First-principles data

the gas-phase dissociative electron attachment e⁻ + HfCl3(NH3) → HfCl2(NH3)⁻ (as loosely held pieces) + Cl / r2SCAN-D4//ωB97X-D3(BJ) (remark: not checked against measurements; another form is lower in this method) / thermodynamic threshold (T = 0 K): 4.96 eV
gas-phase dissociative ionization e⁻ + MgCp(NCO) → MgCp⁺ + NCO + 2 e⁻ / CCSD(T)//ωB97X-D3(BJ) (remark: not checked against measurements) / thermodynamic threshold (T = 0 K): 11.51 eV